Calculated properties

1. LaOs4P12 (lanthanum osmium phosphide) in Im-3, on the lattice of LaOs4As12: DFT-PBE mean NN distance 2.539 Å, mean distance between the phosphorus site and the 4 closest atoms 2.523 Å